Computed values

An O atom (bonded to 2 In and 2 Zn at 1.88 to 2.17 Å) in non-crystalline In-Zn oxide of metal composition In:Zn = 1:5 (defect-free, quenched sample 3) was studied in r2SCAN with semicore states (remark: such values missed their lab check; a learned potential made the glass), where its quadrupole coupling C_Q of ¹⁷O equals -1.97 MHz.
Within DD-r2SCAN + one-dimensional multiphonon theory with HSE06 coupling, In on Si's site next to In on Si's site in diamond cubic Si (Fd-3m) (net spin 0 μB at charge 0 and 1 μB at charge -1) (remark: from an extrapolated curve; such values missed their lab check badly, and real capture can be far faster) is found to have a direct multiphonon capture cross-section at 300 K (electron capture at charge 0) of 2.5e-17 cm².